Calculated properties

Compound  Space group  Case  Functional  Remark  Result
NdSI  R-3m  -  HSE  4f levels left out  calculated band-gap energy 3.3 eV
bismuth nitride (BiN)  No. 225  -  r²SCAN  -  net magnetic moment μ 0.0 μ_B/atom
Zn2GaO2N  No. 36  (0 1 0)-oriented surface, against: GaN  DD-RSH-CAM, as a correction to r2SCAN  -  E_vac − E_VBM (DD-RSH-CAM) 7.01 eV; EA (DD-RSH-CAM) 3.85 eV
magnesium beryllium oxide (MgBeO2)  No. 122  -  HSE  -  calculated band-gap energy 6.5 eV
intermetallic SrNi4Sn2  No. 140  -  DFT-LDA  -  G 40 GPa; E-modulus 109 GPa
tetragonal MoSi2  -  (1 0 1)-oriented surface, slab: large  r²SCAN  -  E_ads of H2O (r2SCAN) -0.29 eV
palladium gold arsenide (Pd6Au5As)  No. 71  (1 2 3)-oriented surface  the study of adsorption in BEEF-vdW (on RPBE's structures)  -  BEEF-vdW ensemble uncertainty in the H adsorption energy 0.10 eV; σ(E_ads) of OOH from the BEEF-vdW ensemble 0.38 eV; Bayesian error estimate (BEEF-vdW) for the difference in hydrogen and OOH adsorption energies 0.35 eV
ternary skutterudite Ge3Ir2S3  No. 148  -  r2SCAN+rVV10  -  bulk modulus K 139 GPa